ZnGa₆SiN₈ (No. 111), shear strain of +2.4% between the [110] and [001] directions by HSE06@PBE => computed VBM–CBM gap 3.09 eV
WMoSe₄, free-standing 2D crystal by RPBE => CBM depth below vacuum 3.72 eV
sodium yttrium bromide (No. 225) by DFT (r2SCAN) => average volume per atom 34.5 Å3/atom
cubic perovskite cesium lead tribromide by HSE06@PBE (remark: doubtful: the k-mesh, or the interpolation on it, may be too coarse) => computed VBM–CBM gap 2.38 eV